Calculated properties

With r²SCAN, we obtain for Ac2SeH4 (space group R-3m) (using the Ac2SH4 cell parameters) a bulk modulus B0 of 76 GPa. Calculations on Ga2Al4As3Sb3 (space group P3m1) with PET-OMAD-S+D3(BJ) (machine-learned potential) yield a bulk modulus B0 of 60 GPa. Calculations on ordered Hg0.25Mg0.75S0.75Te0.25 (space group R3m) with GGA-PBEsol yield a bulk modulus B0 of 51 GPa. With EAM (force field), we obtain for CoCu3Pt4 (space group P4/mmm) a bulk modulus B0 of 203 GPa. Calculations on ZrTi2S (space group Cmcm) with r²SCAN yield a bulk modulus B0 of 145 GPa. With PET-OMat-S (machine-learned potential), we obtain for delta-SnAu (space group P63/mmc) a bulk modulus B0 of 67 GPa. With MACE-MPA-0 (machine-learned potential), we obtain for Ti6CrSb2 (space group Amm2) (remark: doubtful: it relaxed to a cell whose proportions differ from the given one's by over 8%) a bulk modulus B0 of 114 GPa. With SevenNet-0 (machine-learned potential), we obtain for Pb2CdTe3 (space group I4/mmm) a bulk modulus B0 of 29 GPa. Calculations on Ru2FeAl (space group Fm-3m) with DFT-LDA (remark: not the ground state) yield a bulk modulus B0 of 255 GPa. With GGA-PBEsol, we obtain for Ag7In (space group Pmmm) (using the Ag7Al cell parameters) a bulk modulus B0 of 142 GPa. Calculations on Sr2IrH5 (space group I4mm) with DFT-LDA yield a bulk modulus B0 of 52 GPa. With SevenNet-0 (machine-learned potential), we obtain for CeLaCd3Pb3 (space group P-4m2) a bulk modulus B0 of 52 GPa.